beta-Si3N4, (B_{Si} + H_{i}) complex, μ_tot(q = -1) = 1 μB, μ_tot(q = -2) = 0 μB, q = -1 in a metastable atomic configuration by HSE06 (remark: it has rearranged away from the named sites; one charge is never the lowest (negative U); the pair isn't bound at some charges; the carrier changes its orbital on the way; such barriers missed their lab check, and real ones can be far lower) => classical electron capture barrier at charge -1 from the configuration coordinate diagram 1.77 eV, Marcus activation energy for electron capture by the defect in charge state -1 2.05 eV, Marcus barrier for hole capture in charge state -2 0.43 eV
baddeleyite-type HfO2, (N_{O} + H_{i}) complex, 4-fold Hf-coordinated O site, mean distance 2.20 Å, total magnetic moment 1 μB for q = -1 and 0 μB for q = -2, metastable configuration for q = -1 by HSE06 (remark: one charge is never the lowest (negative U); the pair isn't bound at some charges; such barriers missed their lab check, and real ones can be far lower) => classical electron capture barrier at charge -1 from the configuration coordinate diagram 0.13 eV, Marcus activation energy for electron capture by the defect in charge state -1 0.15 eV
alpha-Al2O3 (#167), Sb_{Al} defect, μ_tot(q = -3) = 1 μB, μ_tot(q = -4) = 0 μB, q = -4 in a metastable atomic configuration by HISS (remark: one charge is never the lowest (negative U); an unsure charge correction; such barriers missed their lab check, and real ones can be far lower) => classical electron capture barrier at charge -3 from the configuration coordinate diagram 0.11 eV, Marcus activation energy for electron capture by the defect in charge state -3 0.10 eV
alpha-GaN, W_{Ga} defect, total magnetic moment 0 μB for q = +3 and 1 μB for q = +2 by HISS (remark: from an extrapolated curve; such barriers missed their lab check, and real ones can be far lower) => classical electron capture barrier at charge +3 from the configuration coordinate diagram 1.06 eV